Computed values

InGaZnO4 quenched into the amorphous state at 3 K ps⁻¹, 24 Ga atoms, defect-free quenched configuration #5 by r2SCAN (remark: not checked against measurements; a learned potential made the glass) → initial-state Ga 1s core-level shift (CLS) from the mean binding energy of all Ga sites, averaged over the 19 with 4 O nearest neighbours 0.02 eV, initial-state Ga 1s core-level shift (CLS) from the mean binding energy of all Ga sites, averaged over the 4 with 5 O nearest neighbours -0.10 eV